First-principles data

When LaFePtGa2 (space group #119) is calculated with PBE, the D(E) averaged from about 0.2 eV below to about 0.2 eV above EF is 1.034 states/eV per atom, the spin polarization ratio near the Fermi energy is -30.71 % and the maximum site-projected spin moment is 2.476 Bohr magnetons.